DFT results

Cr4IrCoSi2 (P-4m2) by SevenNet-l3i5 (machine-learned potential) -> energy of formation -0.37 eV per atom
ZrAl5C4 (P3m1) by rev-vdW-DF2 (remark: doubtful: it includes the strain energy of another functional's geometry) -> energy of formation 0.00 eV per atom
Cu4CoSn2S7 (C2) by rSCAN (remark: not the ground state; doubtful: it includes the strain energy of another functional's geometry) -> energy of formation -0.45 eV per atom
RbTlSc2S4 (P-6m2) by WC (remark: doubtful: it includes the strain energy of another functional's geometry) -> energy of formation -1.60 eV per atom